First-principles data

[DFT (r2SCAN)] LaRu2Ge2 (space group I4/mmm): resistivity from phonons at 300 K (in the basal plane) = 30.65 μΩ cm, resistivity from phonons at 300 K (along c) = 11.22 μΩ cm, electron-phonon coupling constant λ = 0.253, electrons' mean free path at 300 K = 9.355 nm
[DFT-PBEsol] TaV2N3 (space group P63mc) (remark: doubtful): resistivity from phonons at 300 K (in the basal plane) = 122.5 μΩ cm, resistivity from phonons at 300 K (along c) = 199.8 μΩ cm, electron-phonon coupling constant λ = 0.574, electrons' mean free path at 300 K = 2.330 nm
[DFT-PBEsol] scandium monotelluride (ScTe) (space group P4/nmm): resistivity from phonons at 300 K (in the basal plane) = 27.59 μΩ cm, resistivity from phonons at 300 K (along c) = 126.1 μΩ cm, electron-phonon coupling constant λ = 0.430, electrons' mean free path at 300 K = 4.614 nm
[DFT (r2SCAN)] TaW2MoP4 (space group P-6m2): resistivity from phonons at 300 K (in the basal plane) = 20.93 μΩ cm, resistivity from phonons at 300 K (along c) = 14.20 μΩ cm, electron-phonon coupling constant λ = 0.324, electrons' mean free path at 300 K = 8.020 nm
[DFT (r2SCAN)] YCo2Si2 (space group I4/mmm): resistivity from phonons at 300 K (in the basal plane) = 16.54 μΩ cm, resistivity from phonons at 300 K (along c) = 7.927 μΩ cm, electron-phonon coupling constant λ = 0.171, electrons' mean free path at 300 K = 13.03 nm
[DFT (r2SCAN)] Ru2SiP (space group P4/mmm): resistivity from phonons at 300 K (in the basal plane) = 24.83 μΩ cm, resistivity from phonons at 300 K (along c) = 34.62 μΩ cm, electron-phonon coupling constant λ = 1.156, electrons' mean free path at 300 K = 4.825 nm
[DFT (r2SCAN)] lutetium monoxide (LuO) (space group P63/mmc), keeping the ScO lattice: resistivity from phonons at 300 K (in the basal plane) = 35.36 μΩ cm, resistivity from phonons at 300 K (along c) = 8.973 μΩ cm, electron-phonon coupling constant λ = 0.390, electrons' mean free path at 300 K = 7.510 nm
[DFT (r2SCAN)] SrZn3 (space group R-3m): resistivity from phonons at 300 K (in the basal plane) = 12.71 μΩ cm, resistivity from phonons at 300 K (along c) = 57.78 μΩ cm, electron-phonon coupling constant λ = 0.564, electrons' mean free path at 300 K = 7.671 nm
[DFT (r2SCAN)] IrAl (space group P3m1), keeping the NiAl lattice: resistivity from phonons at 300 K (in the basal plane) = 10.62 μΩ cm, resistivity from phonons at 300 K (along c) = 21.43 μΩ cm, electron-phonon coupling constant λ = 0.354, electrons' mean free path at 300 K = 8.132 nm
[DFT-PBEsol] Zr5CN4 (space group P-6m2), keeping the Nb5CN4 lattice: resistivity from phonons at 300 K (in the basal plane) = 39.99 μΩ cm, resistivity from phonons at 300 K (along c) = 25.88 μΩ cm, electron-phonon coupling constant λ = 0.622, electrons' mean free path at 300 K = 3.994 nm
[DFT-PBEsol] PtPd3 (space group P-6m2): resistivity from phonons at 300 K (in the basal plane) = 13.34 μΩ cm, resistivity from phonons at 300 K (along c) = 29.15 μΩ cm, electron-phonon coupling constant λ = 0.450, electrons' mean free path at 300 K = 4.082 nm
[DFT-PBEsol] rock-salt zirconium nitride (space group Fm-3m), under uniaxial strain of +1.5% in the [111] direction: resistivity from phonons at 300 K (in the basal plane) = 11.68 μΩ cm, resistivity from phonons at 300 K (along c) = 11.83 μΩ cm, electron-phonon coupling constant λ = 0.697, electrons' mean free path at 300 K = 5.934 nm; vs experiment: unstrained ZrN (Fm-3m): electron–phonon coupling constant 0.67; unstrained ZrN (NaCl type, Fm-3m): resistivity 13.6 μΩ cm (298 K); unstrained ZrN (cubic (A1), Fm-3m): resistivity 13.6 μΩ cm